Calculated properties

* reaction Mo(CH2CHCH2)Cp(CO)2* → Mo(CH2CHCH2)(CO)2* + (Cp)* on Mo(321) precovered with 10.8 O per nm², supercell area of 1.67 nm²: optB88-vdW//rev-vdW-DF2 (remark: the same calculation in rev-vdW-DF2 missed its lab check on clean surfaces' barriers; the barrier may be far too high, as the path may not begin at the reactant's lowest pose; the layer rearranges into a higher form than its reference, and a lower one may exist; the path may rise further; any barrier to entering the layer is left out; only an estimate, as no saddle converged) ETS − E(gas-phase reactant) 0.37 eV
* O2* → 2 O* on EtCp/Rh(211) at 1.7 EtCp nm⁻², supercell area of 1.78 nm²: optB88-vdW//rev-vdW-DF2 (remark: the same calculation in rev-vdW-DF2 missed its lab check on clean surfaces' barriers; any barrier to entering the layer is left out) ETS − E(gas-phase reactant) -2.26 eV